{"formula": "4H-carborundum", "sg": "P63mc, no. 186", "case": "aluminum interstitial (Al_i), 4H polytype, charge state +1", "xc": "r2SCAN", "distance from Al to C (the nearest C) [Å]": 1.84, "stretching force constant between Al and C (the nearest C) [eV/Å²]": 16.9, "distance from Al to C (the 2nd nearest C) [Å]": 1.87, "stretching force constant between Al and C (the 2nd nearest C) [eV/Å²]": 14.2, "distance from Al to C (the 3rd to 4th nearest C) [Å]": 1.97, "stretching force constant between Al and C (the 3rd to 4th nearest C) [eV/Å²]": 7.1}